Relaxed structures from a DFT study of the reaction NH3* + O* → NH2* + OH* on Ir(111) precovered with 6.8 CN per nm²

They can include metastable forms and reference structures, such as a clean host or a free molecule. Learned potentials proposed many of the starting structures, and made any amorphous part.

A slab (C7Ir96N7), relaxed in rev-vdW-DF2 with the first 64 atoms held:
110
Lattice="10.9144 0 0 -5.4572 9.4522 0 0 0 27.5" pbc="T T F"
Ir 1.364 0.788 6
Ir 4.093 0.788 6
Ir 6.822 0.788 6
Ir 9.55 0.788 6
Ir 0 3.151 6
Ir 2.729 3.151 6
Ir 5.457 3.151 6
Ir 8.186 3.151 6
Ir -1.364 5.514 6
Ir 1.364 5.514 6
Ir 4.093 5.514 6
Ir 6.822 5.514 6
Ir -2.729 7.877 6
Ir 0 7.877 6
Ir 2.729 7.877 6
Ir 5.457 7.877 6
Ir 0 0 8.228
Ir 2.729 0 8.228
Ir 5.457 0 8.228
Ir 8.186 0 8.228
Ir -1.364 2.363 8.228
Ir 1.364 2.363 8.228
Ir 4.093 2.363 8.228
Ir 6.822 2.363 8.228
Ir -2.729 4.726 8.228
Ir 0 4.726 8.228
Ir 2.729 4.726 8.228
Ir 5.457 4.726 8.228
Ir -4.093 7.089 8.228
Ir -1.364 7.089 8.228
Ir 1.364 7.089 8.228
Ir 4.093 7.089 8.228
Ir 0 1.575 10.456
Ir 2.729 1.575 10.456
Ir 5.457 1.575 10.456
Ir 8.186 1.575 10.456
Ir -1.364 3.938 10.456
Ir 1.364 3.938 10.456
Ir 4.093 3.938 10.456
Ir 6.822 3.938 10.456
Ir -2.729 6.301 10.456
Ir 0 6.301 10.456
Ir 2.729 6.301 10.456
Ir 5.457 6.301 10.456
Ir -4.093 8.665 10.456
Ir -1.364 8.665 10.456
Ir 1.364 8.665 10.456
Ir 4.093 8.665 10.456
Ir 1.364 0.788 12.684
Ir 4.093 0.788 12.684
Ir 6.822 0.788 12.684
Ir 9.55 0.788 12.684
Ir 0 3.151 12.684
Ir 2.729 3.151 12.684
Ir 5.457 3.151 12.684
Ir 8.186 3.151 12.684
Ir -1.364 5.514 12.684
Ir 1.364 5.514 12.684
Ir 4.093 5.514 12.684
Ir 6.822 5.514 12.684
Ir -2.729 7.877 12.684
Ir 0 7.877 12.684
Ir 2.729 7.877 12.684
Ir 5.457 7.877 12.684
Ir -1.365 2.363 14.892
Ir 1.378 2.357 14.89
Ir 4.118 2.351 14.899
Ir 6.818 2.351 14.9
Ir -2.728 4.729 14.884
Ir 2.739 4.734 14.873
Ir 5.46 4.706 14.934
Ir -1.341 7.08 14.906
Ir 1.368 7.083 14.928
Ir 4.106 7.08 14.931
Ir 6.822 7.081 14.911
Ir -2.713 9.437 14.891
Ir 0.005 9.434 14.932
Ir 2.723 9.44 14.897
Ir 5.456 9.417 14.939
Ir 0.005 4.706 14.952
Ir 2.723 1.568 17.036
Ir 8.217 1.551 17.034
Ir -2.714 6.279 17.037
Ir 0.028 1.561 17.05
Ir -1.308 3.897 17.122
Ir 1.376 3.878 17.108
Ir 4.119 3.905 17.094
Ir 6.823 3.926 17.148
Ir 2.738 6.286 17.106
Ir -4.113 8.674 17.128
Ir 4.134 8.67 17.137
Ir 5.456 1.566 17.154
Ir -0.014 6.28 17.167
Ir 5.5 6.286 17.168
Ir -1.338 8.644 17.154
Ir 1.356 8.651 17.162
C 2.728 5.03 18.6
C 7.987 3.667 18.7
C -2.488 8.713 18.735
C 2.51 8.769 18.743
C 5.417 1.591 19.108
N 2.652 3.931 19.134
C 5.584 6.192 19.116
C -0.108 6.283 19.118
N -1.905 3.537 19.329
N -3.52 8.815 19.35
N 3.543 8.88 19.354
N 5.4 1.602 20.281
N 5.628 6.085 20.284
N -0.159 6.301 20.29
